Computed values

one Si atom on free-standing monovacancy (V_C) graphene, atom at the site where it lands by r2SCAN+rVV10 → guest harmonic frequency ω (highest mode, sheet held rigid) 647 cm^-1, 2nd highest guest harmonic frequency in the rigid-sheet approximation 646 cm^-1, ω<sub>harm</sub> of the guest (3rd highest mode, frozen sheet) 296 cm^-1
one Se atom on defective freestanding ML h-BN (single V_N), permeation TS, relaxed defect asymmetric about the sheet plane, one side designated upper by r2SCAN+rVV10 → guest harmonic frequency ω (highest mode, sheet held rigid) 413 cm^-1, 2nd highest guest harmonic frequency in the rigid-sheet approximation 394 cm^-1, harmonic wavenumber of the guest with the sheet held still (3rd highest mode, negative if imaginary) -116 cm-1